Be16TeSe7S8 (space group I-42m) by r2SCANh => calculated band-gap energy (incl. SOC) 3.13 eV, density 3.50 g/cm^3, formation energy ΔE_cp relative to the most competing phases 33 meV/atom
MoAl15Bi8As8 (space group C2) by r2SCAN+rVV10 => density 5.35 g/cm^3, formation energy ΔE_cp relative to the most competing phases 186 meV/atom, cohesive energy E_c 3.51 eV per atom
CoErSi(101) surface (space group Pnma) by r2SCAN (remark: on (101), N next to Er, H to Co) => dissociative chemisorption energy of NH3 with fragments on neighbouring sites at the r²SCAN level -1.88 eV
α-Ga2O3 by r2SCAN+U => magnetization M 0.00 μB/atom
Sn2TiO4 (space group P4_2/mbc) by r2SCAN => self-trapped electron level depth 0.98 eV, E_ST (electron) 0.31 eV
Mg2Ge3O8 (space group R-3m) by HSE06 => calculated energy band gap 4.23 eV
SnGe4Te4Se (space group R3m), start: r²SCAN by G0W0 from r2SCAN => minimum direct G0W0 band gap (r2SCAN starting point) 0.91 eV, ΔE_g (direct minus fundamental, G0W0 from r²SCAN) 0.02 eV
CoZrHfAs(001) surface (space group P2_1/m) by r2SCAN => surface energy γ 1.86 J/m^2
Ga3Rh(NO2)4(NO3)16 (space group P1) by r2SCAN+rVV10 => volume 12.2 Å3/atom
K2SrSnTe4 (space group I-42m) by r2SCAN+rVV10 => E_form -1.11 eV per atom
V2Ta2C3 (space group R-3m) by r2SCAN => volume 11.1 Å3/atom
Sn2NiPr3 (space group Pnma) by r2SCAN => volume 28.6 Å3/atom